Calculated properties

HSE06 on r2SCAN geometries predicts that MgZnO2 (Pmc21) with Nb on 12.5% of the Zn sites (2.6×10²¹ cm⁻³) (ordered alloy, periodic array of neutral dopants, at the undoped r2SCAN lattice, site symmetry m, no spin-orbit coupling) (remark: not checked against measurements; the host is distorted throughout the cell; another form is close in energy, and other methods may prefer it) has a calculated minority-spin in-gap impurity band centroid above the valence band edge of 3.33 eV, a calculated lowest energy of the in-gap impurity band in the minority-spin channel with respect to the valence band edge of 2.74 eV, a calculated highest energy of the dopant-induced gap band in the minority spin channel with respect to the VBM of 3.48 eV, an occupancy of the minority-spin in-gap impurity band of 100 %, a weight of the minority-spin in-gap impurity states on the Nb site of 3 % and a contribution of the atoms neighboring Nb to the minority-spin in-gap impurity band of 2 %.